Crystal	Case	Functional	Remark	Interlayer relaxation between cation layers 1 and 2 relative to the bulk (numbered from the surface, averaged over both faces) [%]	Interlayer relaxation between cation layers 2 and 3 relative to the bulk (numbered from the surface, averaged over both faces) [%]	Interlayer relaxation between cation layers 3 and 4 relative to the bulk (numbered from the surface, averaged over both faces) [%]	Interlayer relaxation between cation layers 4 and 5 relative to the bulk (numbered from the surface, averaged over both faces) [%]	Interlayer relaxation between cation layers 5 and 6 relative to the bulk (numbered from the surface, averaged over both faces) [%]
self-supporting (110) sphalerite-type GaN film (F-43m) containing 10 cation layers	2×2 slab supercell, top and bottom each binding 6 H2O per 57 Å² cell, (hkl) in the 4.5 × 4.5 × 4.5 Å setting	r2SCAN+rVV10	not checked against measurements	5.3	-2.6	1.1	-0.8	0.5